| formula | space group | functional | plasma frequency [eV] | rms Fermi velocity [×10⁵ m/s] | resistivity times mean free path [×10⁻¹⁶ Ω m²] | lowest plasma frequency [eV] | highest plasma frequency [eV] | resistivity times mean free path along best axis [×10⁻¹⁶ Ω m²] |
|---|---|---|---|---|---|---|---|---|
| trigonal Ca3Ga3Ge3O14 | No. 150 | r2SCAN meta-GGA | 0.66 | 0.78 | 96.2 | 0.34 | 1.03 | 41.0 |
| La3Ir7Zn2 | R-3m | r2SCAN meta-GGA | 1.92 | 2.66 | 38.1 | 1.91 | 1.92 | 35.9 |
| La6P3SeS2 | C2/m | r²SCAN+rVV10 | 4.12 | 6.84 | 20.5 | 3.99 | 4.27 | 19.6 |
| NiMnS3 | R-3 | r2SCAN meta-GGA | 0.28 | 1.38 | 998 | 0.27 | 0.28 | 985 |